Q: What does HISS give for Fe2OsB3 [#155]?
A: The computed band gap is 0.0 eV.

Task: estimate the GAM result for MgCd2ZnSe4 [#111].
Answer: formation energy -0.6 eV per atom